Simulation summary

gallium-doped Si3Ge (P-4m2) containing 3.8×10²⁰ cm⁻³ of substitutional Ga_Ge (3.12% of that sublattice), ordered alloy, periodically repeated neutral dopants, lattice constants fixed at the undoped r2SCAN values, no SOC by LAK on r2SCAN geometries (remark: the same calculation in HSE06 missed its lab check) → calculated carrier-induced bandgap shift at matched hole density (undoped host, uniform neutralising background) 0.007 eV, Drude effective mass of the pure host with as many valence-band holes on a homogeneous negative background 0.340 m₀, unscreened Drude plasma frequency of the pure host with equivalent jellium-compensated hole doping 1.24 eV
P6_3mc GaN with a substitutional Be_Ga concentration of 6.1×10²⁰ cm⁻³ (1.39% of Ga sites), periodically repeated neutral dopants, lattice constants fixed at the undoped r2SCAN values, no SOC by TASK on r2SCAN geometries (remark: the same calculation in HSE06 missed its lab check) → calculated carrier-induced bandgap shift at matched hole density (undoped host, uniform neutralising background) 0.018 eV, shift of the absorption edge to higher energy in the dopant-free host with the same number of holes in jellium 0.193 eV, Drude effective mass of the pure host with as many valence-band holes on a homogeneous negative background 1.43 m₀, unscreened Drude plasma frequency of the pure host with equivalent jellium-compensated hole doping 0.767 eV
2H-MoSe2 (P63/mmc) with Cl on 2.08% of the Se sites (6.7×10²⁰ cm⁻³), bulk layered crystal, periodic array of neutral dopants, at the undoped r2SCAN+rVV10 lattice, no spin-orbit coupling by LAK on r2SCAN+rVV10 geometries (remark: the same calculation in HSE06 missed its lab check) → calculated bandgap shift of the undoped host with the same number of added electrons and a uniform compensating background 0.000 eV
GaAs (F-43m) with Te on 1.56% of the As sites (3.4×10²⁰ cm⁻³), periodic array of neutral dopants, at the undoped r2SCAN lattice, no spin-orbit coupling by r2SCAN (remark: the same calculation in HSE06 missed its lab check) → calculated bandgap shift of the undoped host with the same number of added electrons and a uniform compensating background -0.002 eV
InGaZnO4 (space group R3m) doped with 1.4×10²¹ cm⁻³ W on 11.1% of the Ga sites, host crystal with unmixed Ga and Zn layers at its undoped r2SCAN lattice constants, regularly spaced neutral dopants on sites with mirror symmetry only, without spin-orbit effects by HSE06 on r2SCAN geometries (remark: this method missed its lab check; another form is close in energy, and other methods may prefer it) → calculated bandgap shift of the undoped host with the same number of added electrons and a uniform compensating background -0.130 eV, absorption-edge upshift ΔE (undoped host + jellium, same electron concentration n) 1.257 eV, electron optical mass in the jellium-doped pure host at equal carrier density 0.443 m₀, unscreened ħω_p (undoped host, same electron count, jellium background) 2.06 eV
P6_3mc GaN with a substitutional Se_N concentration of 6.1×10²⁰ cm⁻³ (1.39% of N sites), periodically repeated neutral dopants, lattice constants fixed at the undoped r2SCAN values, no SOC by LAK on r2SCAN geometries (remark: the same calculation in HSE06 missed its lab check) → calculated bandgap shift of the undoped host with the same number of added electrons and a uniform compensating background -0.010 eV, absorption-edge upshift ΔE (undoped host + jellium, same electron concentration n) 1.041 eV, electron optical mass in the jellium-doped pure host at equal carrier density 0.373 m₀, unscreened ħω_p (undoped host, same electron count, jellium background) 1.50 eV
Ge (Fd-3m) with Al on 0.463% of the Ge sites (2.0×10²⁰ cm⁻³), periodic array of neutral dopants, at the undoped r2SCAN lattice, no spin-orbit coupling, conduction band edge taken at L by r2SCAN (remark: the same calculation in HSE06 missed its lab check; the band edge that is followed isn't the host's outermost in this method) → calculated carrier-induced bandgap shift at matched hole density (undoped host, uniform neutralising background) 0.002 eV
4H-SiC (P63mc) with Al on 6.25% of the Si sites (3.0×10²¹ cm⁻³), periodic array of neutral dopants, site beside 4 C (hexagonal), at the undoped r2SCAN lattice, site symmetry 3m, no spin-orbit coupling by HSE06 on r2SCAN geometries (remark: this method missed its lab check; another form is close in energy, and other methods may prefer it) → calculated carrier-induced bandgap shift at matched hole density (undoped host, uniform neutralising background) -0.040 eV, Drude effective mass of the pure host with as many valence-band holes on a homogeneous negative background 1.03 m₀, unscreened Drude plasma frequency of the pure host with equivalent jellium-compensated hole doping 2.02 eV